Formula	Space group	Functional	Monolayer thickness t (top to bottom atomic plane) [Å]
Gd3UO4Br4	Amm2	r2SCAN+rVV10	5.63